r2SCAN run on monoclinic NaScSi₂O₆ (No. 15) finished: mean electron mass = 6.10 electron masses